Simulation summary

CuAlP$_{2}$Se$_{6}$ (R3)
functional: r2SCAN+rVV10
elastic constant (C15): 2.1 GPa

Sr$_{5}$MnN$_{5}$ (C2/m)
functional: DFT (r2SCAN)
elastic constant (C46): -2.4 GPa

Ca4Cu (C2/m)
functional: DFT (r2SCAN)
elastic constant (C44): 7.3 GPa
elastic constant (C55): 16.7 GPa
elastic constant (C66): 3.4 GPa
elastic constant (C15): 2.2 GPa
elastic constant (C25): 0.9 GPa
elastic constant (C35): 0.2 GPa

CdSb$_{2}$ (Pna2$_{1}$)
functional: r2SCAN+rVV10
elastic constant (C44): 24.6 GPa
elastic constant (C55): 16.7 GPa
elastic constant (C66): 16.7 GPa